* FeRaN3 [Cmcm, No. 63]: DFT (r2SCAN) mean field temperature 2290 K, Curie Weiss temperature -572 K, magnon bandwidth 670 meV, fastest magnon speed 190 km/s, slowest magnon speed 11 km/s
* La3Fe2Al3 [C2/m]: DFT (r2SCAN) mean field temperature 841 K, Curie Weiss temperature 841 K, magnon bandwidth 529 meV
* MoN2F5 [Immm, No. 71]: r2SCAN+U+rVV10 mean field temperature 71 K, Curie Weiss temperature -71 K, magnon bandwidth 36 meV, fastest magnon speed 22 km/s
* MoBr2Cl [Pmmn, No. 59]: r2SCAN+U+rVV10 mean field temperature 629 K, Curie Weiss temperature -676 K, magnon bandwidth 104 meV, fastest magnon speed 50 km/s
* VRb2I5Br [Fmm2, No. 42]: DFT (r2SCAN) mean field temperature 73 K, Curie Weiss temperature 73 K
* Ru2Na2O7 [C2/m, No. 12]: DFT (r2SCAN) mean field temperature 607 K, Curie Weiss temperature -547 K, magnon bandwidth 160 meV, fastest magnon speed 74 km/s
* AgScF5 [Immm]: DFT (r2SCAN) mean field temperature 50 K, Curie Weiss temperature -50 K, magnon bandwidth 26 meV, fastest magnon speed 22 km/s, slowest magnon speed 2.6 km/s
* Ra3Tc2O9 [R-3m]: DFT (r2SCAN) mean field temperature 399 K, Curie Weiss temperature 399 K, magnon bandwidth 417 meV